Compound & Symmetry & System & Method & Formation enthalpy [eV atom⁻¹] \\
\hline
MnVMgH$_6$ & P4/nmm & no spin & r²SCAN & -0.09 \\
Cu$_7$Ag$_2$O$_8$ & Cmm2 & - & r²SCAN & -0.61 \\
elpasolite GaKRb$_2$F$_6$ & - & - & r²SCAN & -3.07 \\
HgPbF$_8$ & P4/mbm & - & r²SCAN & -1.54 \\